First-principles data

* KTlTeSe4 in Cm, +2.4% biaxial strain in the (001) plane, other dimensions held: r2SCAN calculated E_g (direct) 1.163 eV
* SrOCl in C2/m, on the lattice of CaOCl: DD-r2SCANH calculated E_g (direct) 7.475 eV
* Li4CuNBrCl in Imm2, +1% biaxial strain in the (010) plane, other dimensions held: rMS-RPBEl calculated E_g (direct) 1.609 eV
* monoclinic Ca2ZrSnN4 in P2/m, external pressure of 4 GPa: HISS calculated E_g (direct) 2.877 eV
* orthorhombic Rb2PdSe2 in Immm, cell parameters taken from Cs2PdSe2: r2SCAN calculated E_g (direct) 1.512 eV
* trigonal Sn2P2Te5 in P-3m1: LDA (remark: doubtful: the gap is so narrow that the bands may be crossed or inverted) calculated E_g (direct) 0.126 eV
* tetragonal In2GaAl3As6 in P-4m2: M06-2X calculated E_g (direct) 4.101 eV
* Mg5S3SeTe in Imm2, at 2 GPa: WC calculated E_g (direct) 1.905 eV
* InGaTe3 in Cmc21: r2SCAN+rVV10 calculated E_g (direct) 0.908 eV
* orthorhombic Rb3NbO4 in Imm2: SCAN+rVV10 calculated E_g (direct) 3.525 eV
* YSc2In2N5 in Imm2: HISS+SOC calculated E_g (direct) 2.978 eV
* orthorhombic BaMg2O3 in Immm, external pressure of 4 GPa: HSE06 calculated E_g (direct) 5.069 eV